tetragonal CuFe2TiZr2 (I4/mmm, tetragonal) was studied in r2SCAN, where its volume equals 15.3 Å³/atom.
Within MACE-MPA-0 (machine-learned potential), tetragonal GaCa5 (P4/mmm, tetragonal) is found to have a volume of 36.1 Å³/atom.